First-principles data

- monoclinic ordered Ba0.5Sr1.5Au2Sn (C2, No. 5): r²SCAN mean separation ⟨d⟩ between barium and its 15 closest neighbors 3.670 angstrom, mean separation ⟨d⟩ between strontium and its 15 closest neighbors 3.646 angstrom